Formula & Space group & Method & Result \\
\hline
ZnFeRhO4 & Imma & r2SCAN+U & field gradient Vzz (Rh) -1.75 ×10²¹ V/m²; field gradient's asymmetry (Rh) 0.40 \\
ReBe2 & P63/mmc, #194 & r²SCAN & plasma frequency 5.79 eV; rms Fermi velocity 6.24 ×10⁵ m/s; resistivity times mean free path 9.57 ×10⁻¹⁶ Ω m²; lowest plasma frequency 5.33 eV; highest plasma frequency 6.62 eV; resistivity times mean free path along best axis 7.44 ×10⁻¹⁶ Ω m² \\
La8IrAl2 & C2/m, #12 & r²SCAN & interband ε2 (3 eV) 11; interband ε2 (5 eV) 5.8 \\
Cs2KInCl5 & Cmc21, #36 & r2SCAN+rVV10 & electrons per atom (filled shells, Cs 5p) 6.0; band centre from the Fermi level (filled shells, Cs 5p) -8.48 eV; electrons per atom (filled shells, K 3p) 6.0; band centre from the Fermi level (filled shells, K 3p) -13.93 eV; electrons per atom (filled shells, In 5s) 1.3; band centre from the Fermi level (filled shells, In 5s) -4.37 eV \\